According to full matrix elements in PBEsol, on HSE06's bands, LuHSe (No. 194) (carriers: holes) has a hole mobility calculated with full matrix elements of 250 cm2/V·s. At the full matrix elements in PBEsol, on HSE06's bands level, chalcopyrite LiAlTe$_{2}$ (carriers: holes) shows a hole mobility calculated with full matrix elements of 110 cm2/V·s.